Within PET-OMat-S (machine-learned potential), AlNaTe2 in P-3m1, No. 164 is found to have a formation energy from the elements of -0.63 eV atom⁻¹.
Within HSE, GaPdLaCa in F-43m, No. 216 is found to have a calculated energy band gap of 0.00 eV.
SnGe7Si4 in P1, No. 1 ((001) in-plane biaxial strain of +1.6%) was studied in HSE, where its calculated energy band gap equals 0.58 eV.
Within rVV10, HfH2SeS in C2/m, No. 12 is found to have a Debye temperature from elastic constants of 198.5 K.
Co2FeSi in Fm-3m (+1.5% biaxial strain in the (001) plane) was studied in PET-OMat-S (machine-learned potential), where its strain-induced change in total energy equals 2.289 meV atom⁻¹ and its mean in-plane normal stress in the tension-positive convention equals 2.358 GPa.
Within MACE-MPA-0 (machine-learned potential), RhRuZrSc in P4mm, No. 99 (remark: without LO-TO splitting) is found to have a highest Γ-point phonon frequency of 269 1/cm.
Within GGA-PBEsol, SnCaBaSb2 in Cmc21, No. 36 is found to have a frequency of the lowest Γ-point optical mode (negative values denote imaginary frequencies) of 34.78 1/cm.
Within HSE, Hg2Cd2Mg2TeS5 in C2, No. 5 is found to have a calculated direct gap E_g,dir of 1.612 eV.
Sn2CN4 in Aea2, No. 41 (-1.2% strain applied along the [001] axis) was studied in GGA-PBEsol, where its strain-induced change in total energy equals 0.641 meV atom⁻¹ and its σ_uniaxial (tensile > 0) equals -0.894 GPa.
Sc2N in P63mc, No. 186 was studied in GGA-PBEsol (remark: without LO-TO splitting), where its highest Γ-point phonon frequency equals 473 1/cm.
Ga6Co3Ru2Fe in C2/m, No. 12 was studied in GGA-PBEsol, where its calculated energy band gap equals 0.00 eV.
W3Nb in Immm, No. 71 was studied in GGA-PBEsol, where its bulk modulus K equals 286 GPa.
cubic GaSb ([110], [001] shear strain component = +1.5%) was studied in AM05, where its strain-induced change in total energy equals 0.747 meV atom⁻¹ and its σ_shear equals 0.572 GPa.
PdRhAs in P4/nmm, No. 129 was studied in HSE, where its elastic stiffness coefficient c33 equals 327.5 GPa, its elastic stiffness coefficient c44 equals 35.02 GPa, its Poisson's ratio (Hill) equals 0.355, its polycrystalline longitudinal sound velocity equals 4.882 km/s, its v_t (polycrystal) equals 2.312 km/s and its Debye temperature from elastic constants equals 311.8 K.
Within LDA, SnZrO4 in Cmmm, No. 65 (pressurized to 4 GPa) is found to have a frequency of the lowest Γ-point optical mode (negative values denote imaginary frequencies) of 76.49 1/cm.
Ti3S2Se4 in P3m1, No. 156 ((0001) in-plane biaxial strain of -1%) was studied in r²SCAN+D3(BJ), where its frequency of the lowest Γ-point optical mode (negative values denote imaginary frequencies) equals 26.52 1/cm.